{"compound": "perovskite SrTiO3 supercell of 8 formula units with 1 Ti replaced by Mg and 1 O removed", "system": "space group P1, fully optimized lattice, most stable atomic arrangement found", "method": "PBEsol", "remark": "not checked against measurements", "wavenumber of the lowest-lying optic mode at the Brillouin-zone centre (39-atom cell, no LO–TO splitting) [cm^-1]": 30, "maximum zone-center optical frequency ω_max for the 39-atom cell excluding LO-TO splitting [cm^-1]": 884}
{"compound": "perovskite-type SmAlO3", "system": "SG Pnma, stress = 0", "method": "PBEsol", "remark": "not checked against measurements", "wavenumber of the lowest-lying optic mode at the Brillouin-zone centre (20-atom cell, no LO–TO splitting) [cm^-1]": 87, "maximum zone-center optical frequency ω_max for the 20-atom cell excluding LO-TO splitting [cm^-1]": 740}